Simulation summary

We ran HSE06 with independent particles on Bi2FeCrO6 (R3) (wavelength: 193) and found that its absorption coefficient at 193 nm on HSE06's bands is 84.43 per μm, its electronic permittivity by independent particles on HSE06's bands is 5.71 and its Abbe number on HSE06's bands is 11.2.